{"compound": "CoNi6Ge", "space_group": "Fm-3m", "system": "(100) surface", "method": "r²SCAN", "surface energy [J/m²]": 2.29}
{"compound": "(118)-oriented La2 Mo1 O6 surface", "space_group": "I4_1/acd", "method": "r²SCAN", "surface energy [J/m²]": 0.67}
{"compound": "(20-21)-oriented hexagonal Laves phase Mn2Co3Ge surface", "space_group": "P6_3/mmc", "method": "r²SCAN", "surface energy [J/m²]": 2.00}
{"compound": "(111)-oriented pyrochlore lutetium stannate surface", "method": "r²SCAN+U", "surface energy [J/m²]": 1.30}
{"compound": "(011)-oriented Cl4 Ge1 Rb2 surface", "space_group": "P2_12_12", "method": "r²SCAN+rVV10", "surface energy [J/m²]": 0.22}
{"compound": "(001)-oriented F3 O3 Sb1 Se1 surface", "space_group": "C2/m", "method": "r²SCAN+rVV10", "remark": "perhaps lowered by a distortion", "surface energy [J/m²]": 0.10}
{"compound": "Pt6Al3Ge2Si", "space_group": "P21", "system": "(100) surface", "method": "GGA-PBEsol", "surface energy [J/m²]": 1.14}
{"compound": "(221)-oriented Fe3 Pd12 Ru1 surface", "space_group": "P4/mmm", "method": "r²SCAN", "surface energy [J/m²]": 1.63}
{"compound": "YbNi2As2", "space_group": "P4/nmm", "system": "(101) surface, no spin", "method": "r²SCAN", "surface energy [J/m²]": 0.99}
{"compound": "pyrochlore Y2Hf2O7", "space_group": "Fd-3m", "system": "(211) surface", "method": "r²SCAN+rVV10", "surface energy [J/m²]": 2.06}
{"compound": "(01-12)-oriented Ge3 O1 Si1 surface", "space_group": "P3", "method": "r²SCAN", "remark": "may be polar", "surface energy [J/m²]": 1.25}
{"compound": "(001)-oriented Bi1 Mg6 O30 Rh1 Sn10 surface", "space_group": "Cm", "method": "r²SCAN", "surface energy [J/m²]": 1.05}
{"compound": "Rb2GdScO4", "space_group": "P2/m", "system": "(001) surface", "method": "r²SCAN+rVV10", "surface energy [J/m²]": 0.77}
{"compound": "barium tetrafluoridobromate(III)", "space_group": "I-4", "system": "(001) slab", "method": "r²SCAN", "surface energy [J/m²]": 0.30}
{"compound": "(001)-oriented Ac1 In1 O3 surface", "space_group": "Pnma", "method": "r²SCAN", "surface energy [J/m²]": 1.21}
{"compound": "(11-20)-oriented Al3 N4 Ta1 surface", "space_group": "P6_3mc", "method": "r²SCAN", "surface energy [J/m²]": 2.05}